When holes in the valence band of MgHg2CdSe4 (I-42m, tetragonal) is calculated with r2SCAN with spin–orbit coupling (remark: The undoped crystal's own electrons and holes change the coefficient by 10 μV/K or more up to 10¹⁸ per cm³ at 600 K and up to 10¹⁹ at 900 K, and the second set's often at heavier doping and lower temperature too. Those values, of which some even have their sign reversed, hang on the gap, and on giving electrons and holes the same relaxation time. r2SCAN usually makes a gap too narrow. HSE06 gives these bands a gap of 1.03 eV), the thermoelectric power at 900 K and a carrier density of 1e+18 cm⁻³ is -49 μV/K, the thermoelectric power at 900 K and a carrier density of 1e+19 cm⁻³ is 465 μV/K, the thermoelectric power at 900 K and a carrier density of 1e+20 cm⁻³ is 305 μV/K and the thermoelectric power at 900 K and a carrier density of 1e+21 cm⁻³ is 142 μV/K.
We ran r2SCAN with spin–orbit coupling on holes in the valence band of Hg4TeSe2S (I-42m, tetragonal) (remark: The undoped crystal's own electrons and holes change the coefficient by 10 μV/K or more up to 10¹⁹ per cm³ at 300 K, up to 10²⁰ at 600 K and up to 10²⁰ at 900 K, and the second set's often at heavier doping and lower temperature too. Those values, of which some even have their sign reversed, hang on the gap, and on giving electrons and holes the same relaxation time. r2SCAN usually makes a gap too narrow. HSE06 gives these bands a gap of 0.03 eV) and found that its thermoelectric power at 900 K and a carrier density of 1e+18 cm⁻³ is -42 μV/K, its thermoelectric power at 900 K and a carrier density of 1e+19 cm⁻³ is -16 μV/K, its thermoelectric power at 900 K and a carrier density of 1e+20 cm⁻³ is 166 μV/K and its thermoelectric power at 900 K and a carrier density of 1e+21 cm⁻³ is 120 μV/K.
When holes in Zr3TiS8 (R-3m) is calculated with r2SCAN with spin–orbit coupling (remark: The undoped crystal's own electrons and holes change the coefficient by 10 μV/K or more up to 10¹⁸ per cm³ at 600 K and up to 10¹⁹ at 900 K, and the second set's often at heavier doping and lower temperature too. Those values hang on the gap, and on giving electrons and holes the same relaxation time. r2SCAN usually makes a gap too narrow. HSE06 gives these bands a gap of 1.28 eV), the thermoelectric power at 900 K and a carrier density of 1e+18 cm⁻³ is 161 μV/K, the thermoelectric power at 900 K and a carrier density of 1e+19 cm⁻³ is 477 μV/K, the thermoelectric power at 900 K and a carrier density of 1e+20 cm⁻³ is 335 μV/K and the thermoelectric power at 900 K and a carrier density of 1e+21 cm⁻³ is 148 μV/K.
We ran r2SCAN with spin–orbit coupling on electron carriers in ZrSnTe4 (Cmc2_1, orthorhombic) (remark: The undoped crystal's own electrons and holes change the coefficient by 10 μV/K or more up to 10¹⁹ per cm³ at 600 K and up to 10²⁰ at 900 K, and the second set's often at heavier doping and lower temperature too. Those values, of which some even have their sign reversed, hang on the gap, and on giving electrons and holes the same relaxation time. r2SCAN usually makes a gap too narrow. HSE06 gives these bands a gap of 0.50 eV) and found that its thermoelectric power at 900 K and a carrier density of 1e+18 cm⁻³ is 15 μV/K, its thermoelectric power at 900 K and a carrier density of 1e+19 cm⁻³ is -61 μV/K, its thermoelectric power at 900 K and a carrier density of 1e+20 cm⁻³ is -231 μV/K and its thermoelectric power at 900 K and a carrier density of 1e+21 cm⁻³ is -95 μV/K.